| compound | symmetry | system | functional | remark | result | expt. |
|---|---|---|---|---|---|---|
| HfGe5N8 | R-3m | - | DFT (LDA) | - | density 7.479 g/cm3; average nearest-neighbor distance ⟨d_NN⟩ 1.929 Å; unit-cell edge length a 5.903 Å; unit-cell edge length c 14.43 Å; average nearest-neighbor distance at the 6-coordinate Hf site 2.105 Å | - |
| SnSSe | #11 | +1.6% biaxial strain in the (100) plane | PBE+D3 | - | theoretical E_g (direct) 0.801 eV | - |
| In3PSb2 | #156 | - | r²SCAN+SOC | doubtful: it includes the strain energy of another functional's geometry | formation energy from the elements -0.24 eV/atom | - |
| Mn3S4 | Fd-3m | - | DFT-PBE | not the ground state | net magnetization 1.72 μ_B/atom | - |
| niobium titanium oxide NbTi3O8 | #65 | - | MACE-MPA-0 (machine-learned potential) | without LO-TO splitting | ω_max(Γ) 647 cm⁻¹ | - |
| rubidium platinum fluoride Rb2PtF6 | #164 | +1.5% shear strain between [11-20] and [1-100] | DFT-PBE | - | average nearest-neighbor distance ⟨d_NN⟩ 2.208 Å; d_min(Rb–first shell) 3.045 Å; longest Rb–X distance (X = first-shell neighbor) 3.130 Å | - |
| tantalum hafnium tungsten nitride TaHfW2N4 | #8 | - | DFT-r2SCAN | - | density 15.20 g/cm3; average nearest-neighbor distance ⟨d_NN⟩ 2.197 Å; unit-cell edge length a 10.15 Å; unit-cell parameter b 5.863 Å; unit-cell edge length c 7.667 Å; conventional-cell β 131.4 deg | - |
| calcium bismuth tantalum oxide Ca2BiTaO6 | #87 | at 10 GPa | DFT-PBE | - | volume change -6.588 % | - |
| Sc2As2Te3 | #166 | - | PBE+D3(BJ) | - | formation energy from the elements -0.11 eV/atom | - |
| TiO2-II | - | -2% uniaxial strain along [010] | DFT-PBE | doubtful | electron band mass 2.01 m_e | unstrained TiO2 (anatase, I41/amd): electron mass = 1 m_e (smallest effective mass, slightly oxygen-deficient) |
| cadmium zinc selenide Cd3ZnSe4 | #156 | -0.75% biaxial strain in the (0001) plane | PBE+D3(BJ) | - | electron band mass 0.07 m_e | - |
| lanthanum scandium oxide LaScO3 | #156 | on the lattice of LaLuO3 | MACE-MPA-0 (machine-learned potential) | - | elastic stiffness c11 142.5 GPa; elastic stiffness c12 107.6 GPa; elastic stiffness c13 42.99 GPa; elastic stiffness c33 79.98 GPa; elastic stiffness c44 38.79 GPa | - |
| molybdenum selenide MoSe2 | - | isolated sheet, on the lattice of MoS2 | DFT-PBEsol | - | IP 5.20 eV | - |
| bismuth aluminum oxide BiAlO3 | #140 | at 16 GPa | HSE06@PBE | - | theoretical E_g (direct) 2.744 eV | - |
| HfSrSb2S2 | #99 | - | PET-OMat-S (machine-learned potential) | - | formation energy from the elements -0.98 eV/atom | - |
| β-tridymite SiO2 | #194 | +0.75% shear strain between [0001] and [1-100] | Vashishta (force field) | - | strain energy 0.063 meV per atom; τ 0.157 GPa | - |
| La4N3F3 | #10 | - | DFT-r2SCAN | - | electron band mass 0.66 m_e | - |
| ZrSi3C2Ge2 | #156 | - | DFT (LDA) | - | volume 14.7 A^3/atom | - |
| platinum palladium nickel germanide PtPdNi2Ge4 | #6 | - | SevenNet-l3i5 (machine-learned potential) | without LO-TO splitting | ω_max(Γ) 238 cm⁻¹ | - |
| L11 PtPd | #166 | +1.5% shear strain between [11-20] and [0001] | EAM (force field) | - | strain energy 0.580 meV per atom; τ 0.834 GPa | - |
| YTiAl2O6 | I-42m | - | DFT-PBE | - | density 4.854 g/cm3; average nearest-neighbor distance ⟨d_NN⟩ 1.949 Å; unit-cell edge length a 5.159 Å; unit-cell edge length c 7.370 Å; average nearest-neighbor distance at the 4-coordinate Ti site 2.131 Å | - |
| cubic perovskite VBaO3 | - | - | DFT (LDA) | - | mean density of states in a window of roughly ±0.2 eV centred on E_F 0.322 states/eV per atom; electron spin polarization in an energy window around E_F 9.38 %; VRH shear modulus G 130.4 GPa; E_Hill 323.9 GPa; elastic stiffness c11 359.9 GPa; elastic stiffness c12 133.8 GPa | - |
| Pb2GeSn | #115 | - | DFT (LDA) | - | volume 33.4 A^3/atom | - |
| Na6SiS | P-6m2 | - | DFT-PBE | doubtful: it includes the strain energy of another functional's geometry | formation energy from the elements -0.27 eV/atom | - |
| In2Cs2Br3Cl3 | #42 | - | DFT-PBEsol | - | volume 34.5 A^3/atom | - |
| ZrTaPtZn intermetallic | #99 | - | DFT-PBEsol | - | mean density of states in a window of roughly ±0.2 eV centred on E_F 0.919 states/eV per atom; average electron speed at the Fermi level 3.791 10⁵ m/s | - |
| Co4GeSi | Pmc21 | - | DFT-PBEsol | - | formation energy from the elements -0.38 eV/atom | - |
| B2NP | #187 | - | PBE+D3(BJ) | - | electron band mass 0.11 m_e | - |
| zirconium titanium oxide ZrTi3O8 | #71 | - | DFT-PBE | - | directional harmonic mean hole mass ⟨1/m_h*⟩⁻¹ 2.304 m_e | - |
| cobalt ruthenium silicide CoRuSi4 | #123 | - | SevenNet-0 (machine-learned potential) | - | volume 13.9 A^3/atom | - |
| titanium platinum telluride TiPtTe4 | #10 | - | DFT (LDA) | doubtful: it includes the strain energy of another functional's geometry | formation energy from the elements -0.46 eV/atom | - |
| titanium cobalt germanide TiCoGe | #189 | - | DFT (LDA) | doubtful: it includes the strain energy of another functional's geometry | formation energy from the elements -0.70 eV/atom | - |